DFT results

* GaLuRb2Br5Cl (P1): HSE06 (remark: doubtful: the cell and its end members may not have kept one structure) Rb2LuGaBr6–Rb2LuGaCl6 mixing energy (R-3 endmembers as reference) -2.102 meV per atom